With HISS, we obtain for the (001) face of cubic Ti$_3$Zn$_2$O (P4$_1$32, cubic) (6.7 Å film) a WF of 3.8 eV.
Calculations on the (110) face of cubic MgYScAl (F$\bar{4}$3m, cubic) (5.0 Å film) with PBEsol yield a WF of 3.7 eV.
Calculations on a film with its surfaces parallel to the (110) planes of VIr$_8$ (about 11 Å thick ({100} on the underlying cubic axes), with Cu for the outermost Ir) with PBEsol yield a WF of 4.4 eV.
Calculations on the (11-20) surface of ZrNb3CN3 (P3m1) (7.6 Å film) with r2SCAN+SOC yield a WF of 3.9 eV.
Calculations on the (110) face of tetragonal Zr$_2$RuPd (P4/mmm, tetragonal) (4.6 Å film) with HSE06 yield a WF of 3.7 eV.
Calculations on the (11-20) surface of BaNi3 (R-3m) (8.1 Å film) with HSE06 (remark: doubtful: the cells may be in different spin or electronic states, so their differences needn't come from the stated change) yield a WF of 2.7 eV.
Calculations on the (10$\bar{1}$0) face of hexagonal TaNiGa (P$\bar{6}$2m, hexagonal) (10.9 Å film) with PBEsol yield a WF of 4.3 eV.
Calculations on the (10$\bar{1}$0) face of hexagonal AuAg$_5$ (P$\bar{6}$2m, hexagonal) (4.3 Å film) with PBEsol (remark: doubtful) yield a WF of 4.6 eV.